[r²SCAN] CsTaB2O6 [Pmn21]: highest lattice vibrational frequency = 1533 cm-1, highest LO phonon frequency at Γ = 1533 cm-1
[r2SCAN + spin-orbit coupling] ordered CuGaTe1.5Se0.5 [C2], conduction electrons (remark: The undoped crystal's own electrons and holes change the coefficient by 10 μV/K or more up to 10¹⁸ per cm³ at 900 K, and the second set's often at heavier doping and lower temperature too. Those values hang on the gap, and on giving electrons and holes the same relaxation time. r2SCAN usually makes a gap too narrow. HSE06 gives these bands a gap of 1.19 eV): peak thermoelectric power factor per relaxation time at 300 K = 6.3 ×10¹⁰ W/(m K² s), peak thermoelectric power factor per relaxation time at 600 K = 24 ×10¹⁰ W/(m K² s), peak thermoelectric power factor per relaxation time at 900 K = 44 ×10¹⁰ W/(m K² s)